DFT results

CaMgAl (Imma)
functional: r2SCAN meta-GGA
bare conduction-electron plasma energy Ep: 5.26 eV
lowest principal unscreened plasma frequency: 4.65 eV
lowest plasmon energy ħω_pl: 11.52 eV
plasmonic quality factor −ε1/ε2 at 633 nm: 0.81
total solar absorptance of an opaque surface: 30 %
VLT (10 nm film): 33 %

monoclinic Ba2Au6ZnBi (C2/m)
functional: r2SCAN meta-GGA
number of 6s electrons per bismuth atom in filled states: 1.9
mean energy of the filled bismuth 6s states measured from the Fermi level: -11.00 eV
number of 6p electrons per bismuth atom in filled states: 4.0
mean energy of the filled bismuth 6p states measured from the Fermi level: -2.80 eV

Mg6Pd2Pt (P-3m1)
functional: r2SCAN meta-GGA
dNN(Mg–Pt): 2.58 Å
dNN(Mg–Pd): 2.69 Å

hannebachite (Ca2(SO3)2·H2O)
functional: r2SCAN meta-GGA
Pugh's ductility index (B/G): 2.28
longitudinal sound velocity vL: 5.97 km s⁻¹
shear-wave speed cs: 3.14 km s⁻¹
average elastic wave velocity vm: 3.52 km s⁻¹
Debye temperature: 445 K
minimum lattice contribution to the thermal conductivity: 1.2 W m⁻¹ K⁻¹

triclinic YbMn(PO4)2 (P-1)
functional: r2SCAN+U
hole effective mass at 10° from [011]: 2.8 m0
hole effective mass at 17° from the normal to the bc plane: 6.8 m0
hole effective mass at 17° from [11−1]: 16 m0

RbMoBr6 (C2/c)
functional: r2SCAN+U+rVV10
me* (3° from a*): 0.34 m0
electron mass parallel to the b-axis: 0.52 m0
electron effective mass along a direction 3° from [001]: 5.7 m0

orthorhombic TaNbMo2B4 (Amm2)
functional: r2SCAN meta-GGA
formation enthalpy: -0.70 eV per atom

triclinic CoSc6Br10 (P-1)
functional: r2SCAN+rVV10
bulk modulus K: 29 GPa